Calculated properties

Within hybrid DFT (HSE06), Fe substituting for Zr (12-fold site) in Zr5Te4 [I4/m] (1 in 15) is found to have a DOS within ~0.4 eV of EF of 0.447 states/eV per atom, an electron spin polarization in an energy window around EF of -2.03 %, a total spin magnetic moment of the cell of 1.889 μ_B and a maximum local spin moment of 3.092 μ_B.
An Al_Ir⁰ center in Ir2Al3 [P-3m1] (periodic cell with 45 atoms) was studied in hybrid DFT (HSE06), where its DOS within ~0.4 eV of EF equals 0.391 states/eV per atom.
A v_In⁰ center (site 1 of 2) in Y12In3Al [P4/mmm] (periodic cell with 32 atoms) was studied in r2SCAN+D3(BJ), where its DOS within ~0.4 eV of EF equals 1.296 states/eV per atom.
Within DFT-PBEsol, a N_i⁰ center in Zr5TiN6 [P-3m1] (periodic cell with 36 atoms) is found to have a DOS within ~0.4 eV of EF of 0.315 states/eV per atom.
Within DFT-PBEsol, a Ni_Si⁰ center (9-fold site) in HfNi6Si4 [P-6m2] (periodic cell with 33 atoms) (remark: doubtful: the average over energy may be far from the value at the Fermi level itself, and can even change the other way) is found to have a DOS within ~0.4 eV of EF of 0.640 states/eV per atom.
A neutral Ti vacancy (site 1 of 2) in Ti5TaIr2 [P-4m2] (32-atom cell) was studied in DFT (r2SCAN), where its DOS within ~0.4 eV of EF equals 1.101 states/eV per atom.
Ba2MgAl3Ge4 [C222] was studied in hybrid DFT (HSE06), where its DOS within ~0.4 eV of EF equals 0.231 states/eV per atom.
Within rVV10, a v_Te⁰ center (site 2 of 2) in Hf5S2Se6Te2 [P3m1] (periodic cell with 45 atoms) is found to have a DOS within ~0.4 eV of EF of 0.310 states/eV per atom.
A Zn_In center in InGa3N2Sb2 [C2] (1-in-4 replacement) was studied in DFT (LDA), where its DOS within ~0.4 eV of EF equals 0.225 states/eV per atom.
NbNiGe [I4/mmm] was studied in r2SCAN+SOC, where its DOS within ~0.4 eV of EF equals 0.614 states/eV per atom.
A neutral S vacancy (site 7 of 7) in Nb3MoS7Se [R3m] (36-atom cell) was studied in optB88-vdW, where its DOS within ~0.4 eV of EF equals 0.511 states/eV per atom.
infinite-layer CaCuO2 was studied in TASK, where its DOS within ~0.4 eV of EF equals 0.168 states/eV per atom.
A v_P⁰ center (site 2 of 2) in Sr8AsP5 [I-4] (periodic cell with 28 atoms) was studied in DFT (r2SCAN), where its DOS within ~0.4 eV of EF equals 0.498 states/eV per atom.
A neutral P-on-Zn antisite in Eu3Cu2Zn2P4 [P-3m1] (33-atom cell) was studied in hybrid DFT (HSE06), where its DOS within ~0.4 eV of EF equals 0.233 states/eV per atom, its electron spin polarization in an energy window around EF equals 65.65 %, its total spin magnetic moment of the cell equals 62.14 μ_B and its maximum local spin moment equals 6.904 μ_B.
Within hybrid DFT (HSE06), a B_N center in TaMoN [Cm] (1-in-12 replacement) is found to have a DOS within ~0.4 eV of EF of 0.452 states/eV per atom.
Within BLYP, ZrTi3Ge2 [Fmm2] is found to have a DOS within ~0.4 eV of EF of 1.085 states/eV per atom.
Within WC, TaCo [Cmcm] is found to have a DOS within ~0.4 eV of EF of 1.133 states/eV per atom.
ScIr6Si4 [P-6m2] was studied in TM, where its DOS within ~0.4 eV of EF equals 0.344 states/eV per atom.
Ti substituting for Hf in HfNb2P [Cmcm] (1 in 6) was studied in r2SCAN+SOC, where its DOS within ~0.4 eV of EF equals 0.479 states/eV per atom.
La2Rh3Zn [R-3m] was studied in DFT (LDA), where its DOS within ~0.4 eV of EF equals 0.477 states/eV per atom.
Within HSE06+D3(BJ), a N_i⁰ center in Ta3MoS7Se [R3m] (periodic cell with 36 atoms) is found to have a DOS within ~0.4 eV of EF of 0.288 states/eV per atom.
Within rev-vdW-DF2, Ca substituting for La (next to 6 La and 6 Sc) in La2Sc [R32] (1 in 16) is found to have a DOS within ~0.4 eV of EF of 1.554 states/eV per atom.
Within optB88-vdW+SOC, a Ce_V center in VPd3 [Pm-3m] (1-in-8 replacement) is found to have a DOS within ~0.4 eV of EF of 1.143 states/eV per atom, a total spin magnetic moment of the cell of 9.014 μ_B, a maximum local spin moment of 1.467 μ_B and a maximum magnitude of the site-projected orbital moment of 0.095 μ_B.
Within HISS, MnAg7AuCu2 [Cm] is found to have a DOS within ~0.4 eV of EF of 0.224 states/eV per atom, an electron spin polarization in an energy window around EF of -5.48 % and a maximum local spin moment of 4.612 μ_B.
ScHfIrCu [F-43m] was studied in DFT-PBEsol, where its DOS within ~0.4 eV of EF equals 0.647 states/eV per atom.
Zr3Ti2Ir3 [P63/mcm] was studied in r2SCAN-L, where its DOS within ~0.4 eV of EF equals 0.992 states/eV per atom.
A Mn_Zn⁰ center in Mn2ZnC [P63/mmc] (periodic cell with 32 atoms) was studied in rMS-RPBEl, where its DOS within ~0.4 eV of EF equals 0.433 states/eV per atom, its electron spin polarization in an energy window around EF equals -39.29 %, its total spin magnetic moment of the cell equals 42.07 μ_B and its maximum local spin moment equals 3.841 μ_B.
A Cd_Y center in Y2BiO2 [I4/mmm] (x_Cd = 10%) was studied in DFT (r2SCAN), where its DOS within ~0.4 eV of EF equals 0.132 states/eV per atom.
An As_Se center in Ge2SSe [P3m1] (1-in-9 replacement) was studied in DFT (LDA), where its DOS within ~0.4 eV of EF equals 0.104 states/eV per atom.
A Co_Fe center in MnFeIrAl [R3m] (1-in-8 replacement) was studied in DFT-PBEsol (remark: doubtful), where its DOS within ~0.4 eV of EF equals 0.693 states/eV per atom, its electron spin polarization in an energy window around EF equals -1.80 %, its total spin magnetic moment of the cell equals 0.482 μ_B and its maximum local spin moment equals 2.880 μ_B.
Within r2SCAN+SOC, Pt2CuIn4 [R-3m] is found to have a DOS within ~0.4 eV of EF of 0.423 states/eV per atom.
Within DFT (r2SCAN), a v_Ti⁰ center in TiSi3TaC5 [P3m1] (periodic cell with 40 atoms) is found to have a DOS within ~0.4 eV of EF of 0.198 states/eV per atom.